amorphous InGaZnO4 with 6.9 OH groups per square nanometer, reaction O-H* + O-ZrCl3* → (O)2ZrCl2* + HCl (later ligand exchange; following O-H* + ZrCl4 → O-ZrCl3* + HCl; the grafted Zr is bonded to one O and one OH of the surface), 1.16 nm² cell | rev-vdW-DF2//r²SCAN+rVV10 (remark: r2SCAN+rVV10 missed its lab check on barriers; a higher saddle may lie on the way; a lower path may exist; no saddle was found; one patch of a glass that a learned potential made) | activation barrier 1.34 eV
gaseous ZrOCl2⁺, doublet, cation of: dichlorooxozirconium | ωB97X-D3(BJ) | Hirshfeld charge on the Zr atom 1.15 e | Hirshfeld charge on the O atom -0.12 e | Hirshfeld charge on each Cl atom -0.01 e | Hirshfeld spin population on the Zr atom 0.02 | Hirshfeld spin population on the O atom 0.92 | Hirshfeld spin population on each Cl atom 0.03
a-Si3N4 with 4.3 NH2/nm² and 4.3 NH/nm², reaction [C2H3O2]* + MoF6 → F* + [C2H3O2]MoF5 at a full inhibitor layer of acetic acid (bound by AcOH + NH2* → C2H3O2* + NH3; 4.3 per nm²), less one molecule per cell,, 1.16 nm² cell | rev-vdW-DF2//r²SCAN+rVV10 (remark: not checked against measurements; a higher saddle may lie on the way; an unconfirmed saddle; its edge-sharing tetrahedra may be unusually reactive; one patch of a glass that a learned potential made; the slab has a lower form) | transition-state energy (relative to the separated reactants) 0.72 eV | activation barrier (from the adsorbed state) 1.25 eV
P substituting for Ni at the Σ5 (210)[001] symmetric tilt grain boundary in fluorite NiSi2, most stable site, one solute atom per 1.30 nm² | r²SCAN (remark: a lower, rearranged form isn't counted) | shortest P-Ni distance from the solute 2.28 Å | shortest P-Si distance from the solute 2.31 Å | Bader charge of the P solute -0.81 e | Voronoi volume of the P solute 14.1 Å³
bare Ru(0001) vs. methylated amorphous SiO2 standing in for SiOCH, σ(Si-CH3) = 2.8 nm⁻², σ(OH) = 1.4 nm⁻², initial uptake of bis(ethylcyclopentadienyl)ruthenium after the inhibitor hexafluoroacetylacetone (enol) (100 Pa; a full layer wherever it stays), precursor at 10 Pa | transition-state theory on r²SCAN+rVV10 (no better than guessing on published processes) (remark: this method missed its lab check on sticking probabilities; first steps on ideal surfaces, not a film's selectivity; one patch of a glass that a learned potential made; the limits are for a further step that takes 1 s or no time; the slab may have a lower form; this approach missed its lab check on selectivity; uptake on Ru(0001) is rough; uptake on SiOCH may be too high) | lower limit of log10 of the uptake rate on Ru(0001) over that on SiOCH (150 °C) 13.4 | upper limit of log10 of the uptake rate on Ru(0001) over that on SiOCH (150 °C) 17.4
amorphous oxide of Ga and Zn in the atomic ratio 1:2, Zn atom (bonded to 4 O; 3.72 Å from the defect) at an O vacancy (charge +2; the missing O was bonded to 4 Zn; nearest metals Zn at 2.2 Å, Zn at 2.6 Å, Zn at 3.0 Å, Ga at 3.1 Å and Zn at 3.2 Å) | LAK on r²SCAN geometries (remark: such values missed their lab check; a learned potential made the glass) | quadrupole coupling C_Q of ⁶⁷Zn 15.3 MHz
gaseous MoOF3, name: trifluorooxomolybdenum | ωB97M-V//ωB97X-D3(BJ) | Mo 4d share of the orbital emptied by vertical ionization 66 % | F 2p share of the orbital emptied by vertical ionization 24 % | O 2p share of the orbital emptied by vertical ionization 4 % | share of the orbital emptied by vertical ionization that lies outside the free atoms' occupied shells 6 % | root-mean-square radius of the orbital emptied by vertical ionization 1.3 Å
ZrO2:Ca (Pca2₁, 3.12% cation-site substitution, 1.56% of O sites vacant for charge balance), clamped to the polar phase's (001) plane at +1% biaxial strain, in its own lowest orientation, one quasi-random Zr31CaO63 cell | r²SCAN+rVV10 (remark: not checked against measurements) | shortest edge of the pseudocubic cell 5.042 Å | middle edge of the pseudocubic cell 5.115 Å | longest edge of the pseudocubic cell 5.326 Å
Ge(111) with a monolayer of H (one on each outermost Ge atom), etch step (*Ge)3GeF + HF(g) + HF(g) → (*Ge)2GeF2 + *GeH + HF(g) (HF breaking the Ge-Ge back bond, with a second HF as the proton's relay), 1.25 nm² cell | r²SCAN+rVV10 (remark: its k-points omit Γ, so the gap may be too wide) | highest occupied level of the slab (before the step, relative to vacuum) -4.99 eV | lowest unoccupied level of the slab (before the step, relative to vacuum) -3.50 eV | highest occupied level of the slab (after the step, with any gaseous product gone, relative to vacuum) -5.20 eV
Si(nPr)Cl3 adsorbed on 4H-SiC(0001), with one OH on each top Si atom, coverage 1.02 per nm², intact | ωB97M-V//r²SCAN+rVV10 (remark: not checked against measurements; an idealized termination) | adsorption energy (negative if bound) -0.61 eV
decomposition of surface-bound CHCHC to CHC* and CH* on Ru/Si-terminated CsCl-type RuSi (110) | r²SCAN+rVV10//rev-vdW-DF2 (remark: the same calculation in rev-vdW-DF2 missed its lab check) | activation barrier from the adsorbed reactant 1.50 eV
Si(100)-(2×1), with one NH2 and one H on each dimer, and every NH2 on the same side of the row, band of the bend of NH bonded to Hf and Si (the higher in wavenumber of 2 such; one mode per cell) at the reacting site after the step N-H* + HfCl4 → N-HfCl3* + HCl, 1.2 nm² cell | GGA-PBEsol (remark: not checked against measurements; the product may have lower forms; rough, from few k-points) | infrared intensity (per cell, summed over both in-plane directions) 360 km/mol
amorphous Al2O3 surface bearing 7.2 OH groups per nm², reaction O-H* + Si2H6 → O-SiH2(SiH3)* + H2, 1.11 nm² cell | HSE06-D3(BJ)//r²SCAN+rVV10 (remark: r2SCAN+rVV10 missed its lab check on barriers; includes a surface proton's move; one patch of a glass that a learned potential made; the slab has a lower form) | activation barrier (from the adsorbed state) 1.14 eV
aqueous conversion of [Bi(H2PO4)(OH)(H2O)4]⁺ (pentagonal pyramidal, singlet, ligand bound by 1 phosphoryl O, protonated at phosphoryl O ×2) to [Bi(HPO4)(H2O)4]⁺ (octahedral, singlet, ligand bound by 2 phosphoryl O, protonated at phosphoryl O), balanced by liquid water; ligand, in any protonation state: phosphate | PBE0-D3(BJ)/SMD//B3LYP-D4 with no outer waters (remark: not checked against measurements) | standard Gibbs energy change at 25 °C 11.8 kJ/mol
Ni adatom on a freestanding 2H-WS2 monolayer | HSE (remark: such sites, shapes and spins missed their lab check) | net spin moment (charge +1) 1 μB | distance from the Ni atom to its nearest neighbour, S (charge +1) 2.25 Å | height of the Ni atom above the sheet's outer atomic plane (charge +1) 1.24 Å | Bader charge of the Ni atom (charge +1) 0.64 e | net spin moment (charge 0) 0.0 μB | distance from the Ni atom to its nearest neighbour, S (charge 0) 2.11 Å
the reaction CH2NH2* → CH2* + NH2* on Si-terminated ZrSi2(021) (axes c < a < b) | harmonic transition-state theory on rev-vdW-DF2 (remark: this method missed its lab check on barriers) | log10 of the forward rate constant in s⁻¹ (200 °C) -2.8 | log10 of the forward rate constant in s⁻¹ (300 °C) 0.0 | log10 of the forward rate constant in s⁻¹ (400 °C) 2.0 | log10 of the backward rate constant in s⁻¹ (300 °C, per site at unit coverages) -8.4